- IrFeLaSi<sub>2</sub>(100) surface (I-4m2), 6.1 Å slab: HSE06 (remark: doubtful: it includes the strain energy of another functional's geometry) surface energy γ 1.26 J m-2
- Hf5MoRu4 (P4/mmm), (110) surface, 6.8 Å film: r2SCAN+D3(BJ)-ATM (remark: doubtful: it includes the strain energy of another functional's geometry) surface energy γ 2.79 J m-2
- AgIrMoW(100) surface (Pmma), 8.9 Å slab: LDA (remark: doubtful: it includes the strain energy of another functional's geometry) surface energy γ 2.55 J m-2
- BiCaS<sub>2</sub>Cl(100) surface (C2/m), 19.7 Å slab: BEEF-vdW (remark: doubtful: it includes the strain energy of another functional's geometry) surface energy γ 0.40 J m-2